compound, symmetry, case, functional, result
C8H6N2O2Te4, P-1, "(010) biaxial strain, ε = -2%", r2SCAN+D3(BJ), longest distance from H to its first shell of neighbours 1.091 Å
C11H7N, P21, "(001) biaxial strain, ε = +1.5%", r2SCAN+D3(BJ), longest distance from H to its first shell of neighbours 1.085 Å
C6H8O2, C2/c, at p = 2 GPa, r2SCAN+D3(BJ), longest distance from H to its first shell of neighbours 1.090 Å
C30H20, P-1, -, HSE06+D3, longest distance from H to its first shell of neighbours 1.085 Å
C14H4S12, P-1, -, r2SCAN+D3(BJ), longest distance from H to its first shell of neighbours 1.084 Å
H4Hg2N2BrCl, Pmm2, "(001) biaxial strain, ε = -1.2%", HSE06, longest distance from H to its first shell of neighbours 1.022 Å; strain normal to the (001) plane 1.414 %
C20H20AsF6O4S12, P-1, -, rVV10, longest distance from H to its first shell of neighbours 1.104 Å
C24H18N6, P-1, "(010) biaxial strain, ε = +2.4%", HSE06+D3, longest distance from H to its first shell of neighbours 1.093 Å
C2H12B2N2, P21/c, at p = 2 GPa, HSE06+D3, longest distance from H to its first shell of neighbours 1.222 Å
C10H6S2, P-1, at p = 3 GPa, r2SCAN+D3(BJ), longest distance from H to its first shell of neighbours 1.079 Å; change in volume -13.48 %
C8H18N4O6, P21/c, at p = 2 GPa, r2SCAN+D3(BJ), longest distance from H to its first shell of neighbours 1.091 Å; change in volume -9.094 %
C18H10Cl2O2S2, P-1, -3.6% uniaxial deformation along [100], r2SCAN+D3(BJ), longest distance from H to its first shell of neighbours 1.091 Å